Computed values

TASK gives a Ge dangling bond (backed by two Ge and one Si) with added SH near the interface of SiO2 on relaxed Si0.25Ge0.75(001) (0.5 Å into the Si0.25Ge0.75 from interface 2) (remark: one site in one model; one charge is only metastable; a lower structure may be missing; the passivant also bonds to other atoms; its depth differs with its charge; the same calculation in HSE06 missed its lab check) a defect transition level (+2/0) above EV of Si0.25Ge0.75 of -1.15 eV. HSE06 ΔSCF gives a Zn atom (bonded to 3 O at 1.97 to 2.07 Å and 1 N at 2.00 Å; bonded to the added N; 3.1 Å into the amorphous InGaZn4O7 from the interface) at an O vacancy with added N (charge +4; spin moment 1 μB; 1.7 Å into the amorphous InGaZn4O7 from the interface) in a stack of amorphous InGaZn4O7 capped with amorphous Al2O3 (remark: atoms' shifts narrowly missed their lab check; one small model of the interface; the mean of any spin-split line; includes a wider rearrangement of the stack; atoms move off their sites) a ΔBE(Zn 2p) vs. the interior mean of defect-free amorphous InGaZn4O7 of 1.29 eV. r²SCAN gives a copper atom occupying a zinc lattice site (Cu(Zn)) in sphalerite (zinc sulphide) (charge -1, atom: Zn with 4 S at 2.30 to 2.35 Å, 3.8 Å from the defect) a ground-state partial charge on zinc from Bader analysis of 0.93 e and a Zn Bader charge variation ΔQ with respect to the perfect lattice of -0.01 e. PBE0-D3(BJ)//ωB97X-D3(BJ) gives the gas-phase reaction Ta(CH3O)(CH3)3Cl + CH3OH → Ta(CH3O)2(CH3)3 + HCl (remark: the same calculation in ωB97M-V missed its lab check on transition metals' reaction enthalpies) a molar reaction enthalpy ΔrH at T = 298 K of 7.9 kJ/mol. r²SCAN predicts that Cr on La's site in hexagonal La2O3 (P-3m1) (net spin 0 μB at charge +3 and 1 μB at charge +2) (remark: the host also self-traps holes; such barriers missed their lab check, and real ones can be far lower) has a classical hole capture barrier at charge +2 from the configuration coordinate diagram of 0.01 eV and a hole capture barrier from Marcus theory (initial charge state +2) of 0.02 eV. HSE predicts that a zirconium atom occupying an aluminum lattice site paired with a magnesium atom occupying an aluminum lattice site (Zr(Al)–Mg(Al)) in w-aluminum nitride (charge -1, spin 1/2, about Cs symmetry, nucleus: Zr with 5 N at 1.99 to 2.73 Å, part of the defect and with the most spin) has a spin-up minus spin-down electron count in the atom's Voronoi cell of 0.619 electrons, a s-orbital spin population in the atom's PAW sphere of 0.040 electrons, an integrated p spin density inside the atomic PAW sphere of -0.002 electrons, a d-projected spin magnetization within the atom's PAW sphere of 0.428 electrons and a f-projected spin magnetization within the atom's PAW sphere of 0.001 electrons. B3LYP-D4/C-PCM gives the third saddle point on the path by which the H2PO4⁻ anion cleaves the Si–N bond of the silicon nitride model compound Si(NH2)2(OH)-N(SiH3)2 in water (3 further explicit waters, etchant at 1 mol/L, associative path; at this point: H transfer) a distance between the central Si and the leaving N of 1.955 Å and an absolute value of the imaginary frequency of 1041 cm^-1. HSE gives a lithium atom occupying a gallium lattice site paired with a fluorine atom occupying an oxygen lattice site (Li(Ga)–F(O)) in beta-gallium(III) oxide (C2/m) (charge 0, spin 1/2, on the Ga site with 4 O at a mean 1.84 Å and the O site with 3 Ga at a mean 1.91 Å, about C1 symmetry, nucleus: Ga with 4 O at 1.82 to 1.89 Å, 1.89 Å from the atom with the most spin) a spin-up minus spin-down electron count in the atom's Voronoi cell of -0.006 electrons, a s-orbital spin population in the atom's PAW sphere of -0.005 electrons, an integrated p spin density inside the atomic PAW sphere of -0.010 electrons and a d-projected spin magnetization within the atom's PAW sphere of 0.005 electrons. LAK on r2SCAN geometries predicts that a Ga atom (bonded to 4 O; 3.69 Å from the defect) at an O vacancy (charge +2; the missing O was bonded to 1 Ga and 2 Zn; nearest metals Zn at 2.5 Å, Zn at 2.5 Å, Ga at 2.8 Å, Ga at 3.1 Å and Ga at 3.4 Å) in amorphous Ga-Zn oxide (Ga:Zn = 1:1) (remark: such values missed their lab check; a learned potential made the glass; includes a lasting rearrangement of the glass) has a nuclear quadrupole coupling constant C_Q of ⁷¹Ga of -11.3 MHz. rev-vdW-DF2 gives HfCpCl adsorbed on Hf/N-terminated HfN(100) a d_min(Hf–N), adsorbate Hf to surface N of 2.12 Å, a shortest adsorbate-surface Hf-Hf bond length of 3.12 Å, a d_min(C–Hf), adsorbate C to surface Hf of 2.71 Å, a d_min(Cl–Hf), adsorbate Cl to surface Hf of 2.64 Å, a d_max(Hf-C) within the adsorbate of 2.54 Å and a longest intra-adsorbate C-C bond length of 1.44 Å. PBEsol ΔSCF on r2SCAN+rVV10 geometries gives a C atom (in C9H24HfN3; bonded to 3 H and N; one of 3 alike) of the adsorbed product of the step N-H* + Hf(NEtMe)4 → N-Hf(NEtMe)3* + HNEtMe on Si(100)-(2×1) with one NH2 and one H coadsorbed on each dimer in a non-alternating arrangement along the row (coverage 0.85 per nm²) (remark: not checked against measurements; the product may have lower forms) a core-level shift of C 1s, referenced to C bonded to 3 H and N in isolated Hf(NEtMe)4, mean of 4 such atoms of -1.15 eV. HSE predicts that a cobalt atom occupying a zirconium lattice site (Co(Zr)) in m-zirconium dioxide (charge +1, spin 2, about C1 symmetry, nucleus: Co with 6 O at 1.73 to 2.19 Å, part of the defect and with the most spin) (remark: a lower, rearranged state exists; the ground state is unsure) has a spin-up minus spin-down electron count in the atom's Voronoi cell of 2.630 electrons, a s-orbital spin population in the atom's PAW sphere of 0.016 electrons, an integrated p spin density inside the atomic PAW sphere of 0.019 electrons and a d-projected spin magnetization within the atom's PAW sphere of 2.563 electrons. PBEsol on r2SCAN geometries gives vanadium in an interstitial position in IrO2 (iridium dioxide) (P4_2/mnm) (remark: not checked against measurements) a heat of solution of V from bulk vanadium of 0.12 eV. ωB97M-V//r2SCAN+rVV10 predicts that trisilylamine adsorbed on bare monoclinic HfO2(001) (coverage 0.95 per nm², intact) (remark: not checked against measurements; the surface is metastable, as it has a lower form; at best metastable, as a reacted form is lower in r2SCAN+rVV10; a bond of the surface opens) has an adsorption energy (negative if bound) of -1.98 eV. rev-vdW-DF2 predicts that the surface reaction SiH4* → SiH3* + H* on nickel-terminated δ-Ni2Si(100) (axes b < a < c) precovered with 5.7 chlorine atoms/nm² (1.05 nm² cell) has a Si-H bond length in the transition state (breaking bond) of 2.64 Å, a transition-state imaginary-mode wavenumber with immobile slab atoms, sign dropped of 315 cm^-1, a net QTAIM charge on the adsorbate in the transition state of 0.03 e and a ZPVE correction to the forward barrier height of -0.06 eV. r2SCAN+rVV10 predicts that the band of the bend of OH bonded to Hf and Sn (mixed with the bend of OH bonded to Si; the higher in wavenumber of 2 such; one mode per cell) at the reacting site after the step Sn-O-H* + HfCl4 → Sn-O-HfCl3* + HCl (earlier: SnCl4 binds at O-H and loses Cl as HCl, then H2O replaces the grafted group's Cl with OH, releasing HCl (three times)) on α-cristobalite SiO2(101) surface with 4.9 single silanol groups per nm² (1.6 nm² cell) (remark: the product may have lower forms) has a weight of the assigned motion in the band of 49 %. harmonic transition-state theory on RPBE//rev-vdW-DF2 predicts that C2_ads → 2 C_ads on Mo5Si3(110) (Si-term.) has a log10 of the rate constant of the forward reaction in s⁻¹ at 200 °C of -6.1, a log10 of the rate constant of the forward reaction in s⁻¹ at 300 °C of -2.8, a log10 of the rate constant of the forward reaction in s⁻¹ at 400 °C of -0.5 and a log10 of the reverse rate constant in s⁻¹ at 300 °C, per site at unit coverages of -1.7. r2SCAN ΔSCF on HSE06 geometries predicts that an N atom (bonded to 2 Al at 1.93 to 2.10 Å and 2 Ga at 1.93 to 1.96 Å; 3.2 Å from the defect's centre; 0.8 Å into the Al0.25Ga0.75N from the interface at the N face (000-1) of Al0.25Ga0.75N) at an N dangling bond (backed by three Al) (charge -1; 1.3 Å into the Al0.25Ga0.75N from the interface at the N face (000-1) of Al0.25Ga0.75N) in a stack of Al2O3-on-Al0.25Ga0.75N heterostructure with (0001) substrate orientation (remark: atoms' shifts narrowly missed their lab check; one small model of the interface; the glass has partly ordered) has a defect-induced shift in the N 1s binding energy of the same atom of -0.32 eV. transition-state theory on RPBE//r2SCAN+rVV10 predicts that the reaction H2O(g) + CH3* → OH* + CH4(g) (exchange with a surface group; the molecule's H atom bonds to the surface group's C atom, and the rest of the molecule stays on the surface) at a surface Ga atom on H-passivated GaN(0001), except at the reaction site (H on three top atoms in four, a neighbouring Ga bears H, 1.05 nm² cell) (remark: not checked against measurements) has a log10 of the reaction rate per free site in s⁻¹ from the gas at 1 Torr and 700 °C of 1.0, a log10 of the reaction rate per free site in s⁻¹ from the gas at 1 Torr and 900 °C of 1.3, a log10 of the reaction rate per free site in s⁻¹ from the gas at 1 Torr and 1100 °C of 1.5, a log10 of the surface reaction rate constant in s⁻¹, starting from the adsorbed state, at 700 °C of 8.8, a log10 of the surface reaction rate constant in s⁻¹, starting from the adsorbed state, at 900 °C of 9.5 and a log10 of the surface reaction rate constant in s⁻¹, starting from the adsorbed state, at 1100 °C of 10.0. r²SCAN gives bromine in an interstitial position (Br(i)) in Cu (copper) (Fm-3m) (most stable site, Br next to 6 Cu, host Cu displaced off the lattice sites) a Bader charge on Br of -0.46 e and a V_Bader(Br) of 15.9 Å³. r²SCAN predicts that an As dangling-bond defect (Ga2In back-bonded) in the near-interface region of the Al2O3/In0.5Ga0.5As(110) stack (1.0 Å into the In0.5Ga0.5As from interface 1, the upper (110) face of In0.5Ga0.5As against Al2O3, total charge 0, reaction: among the atoms of As• + HF, a step that breaks As-H and forms As-H) (remark: one path at one site in one model; not checked against measurements) has a FS energy referenced to the separated reactants, neutral dangling bond and gas-phase HF of -1.79 eV. r2SCAN+rVV10 predicts that BCl3 adsorbed on bare Ru(10-10) (coverage 1.09 per nm², intact) (remark: at best metastable, as a reacted form is lower in r2SCAN+rVV10) has a surface preparation energy (distortion to the adsorption geometry) of 0.15 eV, an adsorbate distortion energy of 2.87 eV, an interaction energy of the deformed adsorbate and surface of -5.62 eV, a non-local van der Waals contribution to the adsorption energy of -0.60 eV, a change in zero-point energy upon adsorption of -0.03 eV and a highest harmonic vibrational frequency of the adsorbate of 575 cm^-1. DD-r2SCAN + one-dimensional multiphonon theory with HSE06 coupling predicts that interstitial H next to interstitial O in 4H-SiC (P63mc) (net spin 1 μB at charge 0 and 0 μB at charge -1, in a metastable form at charge 0) (remark: one charge is never the lowest (negative U); other routes probably dominate; such values missed their lab check badly, and real capture can be far faster) has a direct nonradiative multiphonon electron capture cross section at room temperature, initial charge state 0 of 4.2e-22 cm². HSE06-D3(BJ) gives the band of the antisymmetric deformation of CH3 bonded to Mg and Si (mixed with the antisymmetric deformation of CH3 bonded to N; antisymmetric deformation of CH3 bonded to Si; 3 modes per cell) at the reacting site after the step SiMe3(NMe2) → SiMe3* + NMe2* on bare MgO(100) (1.4 nm² cell) (remark: such values missed their lab check in r2SCAN+rVV10; the product may have lower forms) an intensity-weighted mean harmonic frequency of 1456 cm^-1. ωB97M-V//ωB97X-D3(BJ) gives the gas-phase protolysis Hf(N(CH3)2)3Cp + CH3OH → Hf(N(CH3)2)3(CH3O) + CpH an Eckart κ(T) for the highest transition state at T = 100 °C of 2.4, an Eckart κ(T) for the highest transition state at T = 200 °C of 1.7, an Eckart κ(T) for the highest transition state at T = 300 °C of 1.4 and an Eckart κ(T) for the highest transition state at T = 400 °C of 1.3. optB88-vdW on rev-vdW-DF2 geometries gives an ordered monolayer of the alcohol C18H38O (R-OH → RO* + ½ H2, R = octadecyl) on bare Pt(111) substrate (3.75 molecules per nm², 1 per cell) (remark: not checked against measurements; noisy by about 0.05 eV) a Φ_bare of 6.00 eV. r²SCAN predicts that a Zn atom (bonded to 4 O; to 5 O without the defect; 3.98 Å from the defect) at interstitial H (charge -1; as a hydroxyl; nearest metals In at 2.4 Å, In at 2.7 Å, In at 2.7 Å, In at 3.3 Å and In at 3.4 Å) in a-In-Zn-O (cation ratio In:Zn = 2:1) (remark: such values missed their lab check; a learned potential made the glass; it may ionize in a larger cell; metals trap two of the electrons, and in HSE06 such forms are almost never as stable as charge +1; the sign means little, as η is near 1) has a C_Q (e²qQ/h) of ⁶⁷Zn of -30.2 MHz and a ηQ of 0.96. HSE gives a hafnium atom occupying a gallium lattice site (Hf(Ga)) in zinc blende gallium(III) phosphide (in its lowest form at each charge) (remark: not checked against measurements) a ΔE^f (q = -1, EF = Ev, hydrostatic, ΔV/V0 = -1.5%) of 90 meV, a ΔE^f (q = -1, EF = Ev, hydrostatic, ΔV/V0 = +1.5%) of -88 meV, a strain-induced shift in formation energy for the lowest-energy defect orientation, uniaxial stress along [110], -1% strain, q = -1, EF = E_VBM of -32 meV and a strain-induced shift in formation energy for the lowest-energy defect orientation, uniaxial stress along [110], +1% strain, q = -1, EF = E_VBM of -71 meV. PW6B95-D3(BJ)//ωB97X-D3(BJ) gives the reactant complex of the gas-phase reaction CoCp(CO) + Si(OOH)(OSiH3)3 → CoH(OOSi(OSiH3)3)Cp(CO) (triplet; second reactant: a molecular model of a hydroperoxide; surface modeled: silica) (remark: not checked against measurements) an enthalpy relative to the separated reactants at 298 K of -48.4 kJ/mol. PBEsol ΔSCF on HSE06 geometries gives an O atom (bonded to 3 Hf at 1.99 to 2.07 Å; 3.7 Å from the defect's centre; 3.3 Å into the amorphous HfO2 from the other interface) at an O vacancy (charge 0; 5.5 Å into the amorphous HfO2 from the interface) in a stack of amorphous SiO2 capped with amorphous HfO2 (remark: atoms' shifts narrowly missed their lab check; one small model of the interface) a ΔBE(O 1s) vs. the interior mean of defect-free amorphous HfO2 of -0.33 eV, an initial-state term of the O 1s XPS chemical shift, measured from the mean peak position within the amorphous HfO2 layer of the model without the defect of -0.35 eV and a final-state shift ΔEFS(O 1s) vs. the mean line inside a-HfO2 without the defect of 0.02 eV. binary-encounter-Bethe (BEB) theory on G0W0 levels//ωB97X-D3(BJ) predicts that gaseous GeMeI (name: iodo(methyl)germanium) (remark: not checked against measurements) has an electron-impact total ionization cross section (TICS) at 10 eV of 0.369 Å², an electron-impact total ionization cross section (TICS) at 12 eV of 1.85 Å², an electron-impact total ionization cross section (TICS) at 15 eV of 4.05 Å², an electron-impact total ionization cross section (TICS) at 20 eV of 7.31 Å², an electron-impact total ionization cross section (TICS) at 30 eV of 11.1 Å² and an electron-impact total ionization cross section (TICS) at 50 eV of 13.1 Å². HSE predicts that an oxygen vacancy near the a-SiO2/β-Ga2O3(-201) interface (0.9 Å into the β-Ga2O3 from interface 2, at a site bonded to 3 Ga, Fermi level at the VBM of β-Ga2O3, against O2 molecules) (remark: one site in one model; not checked against measurements) has a formation energy for a defect charge of +1 of 2.22 eV and a formation energy for a defect charge of 0 of 4.13 eV.